Compound  Space group  System  Functional  Remark  Result
HfPt3Se5Te3  P3m1  As substituting for Se (site 4 of 5), 1 in 15  rev-vdW-DF2  doubtful: it includes the strain energy of another functional's geometry  substitution energy 0.21 eV
beta-BaV$_2$P$_4$O$_{14}$  -  F dopant on an O site (site 5 of 7), substituted fraction x = 1/28  r²SCANh  -  calculated widest gap near the Fermi level 1.629 eV; calculated gap between filled and empty levels 0.175 eV; net spin moment of the cell 9 μB; largest spin moment on one atom 1.997 μB
TiCu$_2$  -  (10-10) film, approximately 7 Å thick, with Ag on the outermost Cu sites  HSE  -  work function 4.57 eV
ordered Fe$_3$Al$_{1.5}$In$_{0.5}$Si$_3$  P1  -  HSE  -  energy of formation 0.03 eV/atom